{"compound": "bare wurtzite ZnO(10-10)", "system": "ordered monolayer of the carboxylic acid C12H24O3 (R-COOH → RCOO* + H*, R = 11-hydroxyundecyl, H* on a surface anion), 4.47 molecules/nm², 3 per cell", "method": "r2SCAN+rVV10 on rev-vdW-DF2 geometries", "remark": "not checked against measurements", "energy of reaction per attached molecule starting from the unfunctionalised substrate and the gas (negative if downhill) [eV]": -3.08}
{"compound": "adsorbate-free Rh(111) surface", "system": "ordered monolayer of the carboxylic acid C12H22O2 (R-COOH → RCOO* + ½ H2, R = undec-10-enyl), 4.02 molecules/nm², 1 per cell", "method": "optB88-vdW on rev-vdW-DF2 geometries", "remark": "not checked against measurements", "energy of reaction per attached molecule starting from the unfunctionalised substrate and the gas (negative if downhill) [eV]": -2.09}
{"compound": "pristine (110) face of NiAl", "system": "ordered monolayer of the carboxylic acid C5H10O2 (R-COOH → RCOO* + ½ H2, R = butyl), 3.46 molecules/nm², 2 per cell", "method": "BEEF-vdW on rev-vdW-DF2 geometries", "remark": "not checked against measurements", "energy of reaction per attached molecule starting from the unfunctionalised substrate and the gas (negative if downhill) [eV]": -1.52, "φ (uncoated substrate) [eV]": 4.89}
{"compound": "unpassivated (110) face of rutile-structured GeO2", "system": "ordered monolayer of the phosphonic acid C6H7O3P (R-PO(OH)2 → RPO3H* + H*, R = phenyl, H* on a surface anion), 4.2 molecules/nm², 3 per cell", "method": "BEEF-vdW on rev-vdW-DF2 geometries", "remark": "not checked against measurements; sensitive to the slab's thickness; not every molecule is bonded to the surface; protons moved, so the layer isn't quite the equation's product", "energy of reaction per attached molecule starting from the unfunctionalised substrate and the gas (negative if downhill) [eV]": -1.84}
{"compound": "adsorbate-free Ta(110) surface", "system": "ordered monolayer of the phosphonic acid C6H7O3P (R-PO(OH)2 → RPO3H* + ½ H2, R = phenyl), 4.35 molecules/nm², 2 per cell", "method": "BEEF-vdW on rev-vdW-DF2 geometries", "remark": "not checked against measurements; a ring has leant over, and binds through its carbons; a proton has passed between the heads, so the equation gives their average form", "energy of reaction per attached molecule starting from the unfunctionalised substrate and the gas (negative if downhill) [eV]": -2.60}
{"compound": "pristine (110) face of RuO2", "system": "ordered monolayer of the carboxylic acid C9H18O2 (R-COOH → RCOO* + H*, R = octyl, H* on a surface anion), 3.4 molecules/nm², 2 per cell", "method": "optB88-vdW on rev-vdW-DF2 geometries", "remark": "not checked against measurements; r2SCAN+rVV10's magnetism here may be an artefact; without spin, though the layer may be magnetic", "energy of reaction per attached molecule starting from the unfunctionalised substrate and the gas (negative if downhill) [eV]": -3.29}
{"compound": "adsorbate-free Ir(111) surface", "system": "ordered monolayer of the carboxylic acid C3H6O2 (R-COOH → RCOO* + ½ H2, R = ethyl), 3.93 molecules/nm², 1 per cell", "method": "rev-vdW-DF2", "remark": "not checked against measurements; a thicker slab probably binds a little more strongly", "energy of reaction per attached molecule starting from the unfunctionalised substrate and the gas (negative if downhill) [eV]": -0.91, "area-normalized reaction energy with respect to the uncoated substrate and the vapor (negative values favorable) [eV/nm²]": -3.6}
{"compound": "bare ZrN(100)", "system": "ordered monolayer of the amine C6H7N (R-NH2 → RNH2*, R = phenyl), 3.82 molecules per nm², 2 per cell", "method": "BEEF-vdW on rev-vdW-DF2 geometries", "remark": "not checked against measurements", "energy of reaction per attached molecule starting from the unfunctionalised substrate and the gas (negative if downhill) [eV]": -0.75, "φ (uncoated substrate) [eV]": 2.71}
{"compound": "bare (1-102) surface of α-Al2O3", "system": "ordered monolayer of the sulfonic acid C10H5F17O3S (R-SO3H → RSO3* + H*, R = 1H,1H,2H,2H-perfluorodecyl, H* on a surface anion), 2.05 molecules/nm², 1 per cell", "method": "optB88-vdW on rev-vdW-DF2 geometries", "remark": "not checked against measurements", "energy of reaction per attached molecule starting from the unfunctionalised substrate and the gas (negative if downhill) [eV]": -4.62}
{"compound": "OH-terminated 4H-SiC(0001), one OH per outermost Si atom", "system": "ordered monolayer of the silanetriol C11H24O3Si (O-H* + R-Si(OH)3 → O-Si(OH)2R* + H2O, R = undec-10-enyl), 3.49 molecules/nm², 2 per cell", "method": "r2SCAN+rVV10 on rev-vdW-DF2 geometries", "remark": "not checked against measurements; on the hexagonally stacked one of this polytype's two terraces; the silanes aren't cross-linked", "energy of reaction per attached molecule starting from the unfunctionalised substrate and the gas (negative if downhill) [eV]": -1.19}
{"compound": "pristine (10-10) face of AlN", "system": "ordered monolayer of the sulfonic acid C10H5F17O3S (R-SO3H → RSO3* + H*, R = 1H,1H,2H,2H-perfluorodecyl, H* on a surface anion), 3.24 molecules/nm², 1 per cell", "method": "BEEF-vdW on rev-vdW-DF2 geometries", "remark": "not checked against measurements", "energy of reaction per attached molecule starting from the unfunctionalised substrate and the gas (negative if downhill) [eV]": -5.65}
{"compound": "Si(111), with one OH on each top Si atom", "system": "ordered monolayer of the silanetriol C4H12O3Si (O-H* + R-Si(OH)3 → O-Si(OH)2R* + H2O, R = butyl), 3.91 molecules/nm², 2 per cell", "method": "BEEF-vdW on rev-vdW-DF2 geometries", "remark": "not checked against measurements; the silanes aren't cross-linked", "energy of reaction per attached molecule starting from the unfunctionalised substrate and the gas (negative if downhill) [eV]": -0.78}
{"compound": "H-passivated diamond(111) surface, with every outermost C atom capped by one H", "system": "ordered monolayer of the alkene C6H12 (C-H* + R-CH=CH2 → C-CH2CH2R*, R = butyl), 5.21 molecules/nm², 2 per cell", "method": "optB88-vdW on rev-vdW-DF2 geometries", "remark": "not checked against measurements", "energy of reaction per attached molecule starting from the unfunctionalised substrate and the gas (negative if downhill) [eV]": -0.75}
{"compound": "clean monoclinic ZrO2(001)", "system": "ordered monolayer of the thiol C4H10S (R-SH → RS* + H*, R = butyl, H* on a surface anion), 2.48 molecules/nm², 2 per cell", "method": "BEEF-vdW on rev-vdW-DF2 geometries", "remark": "not checked against measurements; the surface may rebuild to a lower form", "energy of reaction per attached molecule starting from the unfunctionalised substrate and the gas (negative if downhill) [eV]": -1.28}
{"compound": "clean TiO2 anatase (101)", "system": "ordered monolayer of the carboxylic acid C7H5F9O2 (R-COOH → RCOO* + H*, R = 1H,1H,2H,2H-perfluorohexyl, H* on a surface anion), 2.58 molecules/nm², 1 per cell", "method": "r2SCAN+rVV10 on rev-vdW-DF2 geometries", "remark": "not checked against measurements", "energy of reaction per attached molecule starting from the unfunctionalised substrate and the gas (negative if downhill) [eV]": -2.04}
{"compound": "bare Pd(111)", "system": "ordered monolayer of the thiol C6H6S (R-SH → RS* + ½ H2, R = phenyl), 4.36 molecules per nm², 2 per cell", "method": "optB88-vdW on rev-vdW-DF2 geometries", "remark": "not checked against measurements; r2SCAN+rVV10's magnetism here may be an artefact", "energy of reaction per attached molecule starting from the unfunctionalised substrate and the gas (negative if downhill) [eV]": -1.78}
{"compound": "unpassivated (110) face of rutile-structured SnO2", "system": "ordered monolayer of the thiol C11H25NS (R-SH → RS* + H*, R = 11-aminoundecyl, H* on a surface anion), 4.66 molecules/nm², 2 per cell", "method": "optB88-vdW on rev-vdW-DF2 geometries", "remark": "not checked against measurements; sensitive to the slab's thickness", "energy of reaction per attached molecule starting from the unfunctionalised substrate and the gas (negative if downhill) [eV]": -2.59}
{"compound": "adsorbate-free Ag(111) surface", "system": "ordered monolayer of the alkyne C14H26 (R-C≡CH → RCC* + ½ H2, R = dodecyl), 4.63 molecules/nm², 1 per cell", "method": "r2SCAN+rVV10 on rev-vdW-DF2 geometries", "remark": "not checked against measurements", "energy of reaction per attached molecule starting from the unfunctionalised substrate and the gas (negative if downhill) [eV]": -1.20, "φ (uncoated substrate) [eV]": 4.53}
{"compound": "bare La2O3(0001) in its hexagonal polymorph", "system": "ordered monolayer of the carboxylic acid C7H6O2 (R-COOH → RCOO* + H*, R = phenyl, H* on a surface anion), 4.99 molecules/nm², 2 per cell", "method": "BEEF-vdW on rev-vdW-DF2 geometries", "remark": "not checked against measurements; includes a rearrangement of the surface", "energy of reaction per attached molecule starting from the unfunctionalised substrate and the gas (negative if downhill) [eV]": -1.65}
{"compound": "bare WC(0001), ending in W", "system": "ordered monolayer of the amine C18H39N (R-NH2 → RNH2*, R = octadecyl), 3.9 molecules/nm², 2 per cell", "method": "optB88-vdW on rev-vdW-DF2 geometries", "remark": "not checked against measurements", "energy of reaction per attached molecule starting from the unfunctionalised substrate and the gas (negative if downhill) [eV]": -3.24}
{"compound": "pristine (100) face of TiN", "system": "ordered monolayer of the amine C4H11N (R-NH2 → RNH2*, R = butyl), 4.48 molecules/nm², 2 per cell", "method": "r2SCAN+rVV10 on rev-vdW-DF2 geometries", "remark": "not checked against measurements", "energy of reaction per attached molecule starting from the unfunctionalised substrate and the gas (negative if downhill) [eV]": -1.19, "φ (uncoated substrate) [eV]": 2.79}
{"compound": "pristine (110) face of RuAl", "system": "ordered monolayer of the alcohol C8H18O (R-OH → RO* + ½ H2, R = octyl), 3.19 molecules/nm², 2 per cell", "method": "r2SCAN+rVV10 on rev-vdW-DF2 geometries", "remark": "not checked against measurements; r2SCAN+rVV10's magnetism here may be an artefact", "energy of reaction per attached molecule starting from the unfunctionalised substrate and the gas (negative if downhill) [eV]": -1.65, "φ (uncoated substrate) [eV]": 4.82}
{"compound": "bare Au(111)", "system": "ordered monolayer of the amine C10H6F17N (R-NH2 → RNH2*, R = 1H,1H,2H,2H-perfluorodecyl), 3.43 molecules per nm², 1 per cell", "method": "optB88-vdW on rev-vdW-DF2 geometries", "remark": "not checked against measurements; without the herringbone reconstruction", "energy of reaction per attached molecule starting from the unfunctionalised substrate and the gas (negative if downhill) [eV]": -1.82}
{"compound": "adsorbate-free Pt(111) surface", "system": "ordered monolayer of the alcohol C8H18O (R-OH → RO* + ½ H2, R = octyl), 5 molecules/nm², 1 per cell", "method": "r2SCAN+rVV10 on rev-vdW-DF2 geometries", "remark": "not checked against measurements", "energy of reaction per attached molecule starting from the unfunctionalised substrate and the gas (negative if downhill) [eV]": -0.30, "φ (uncoated substrate) [eV]": 5.84}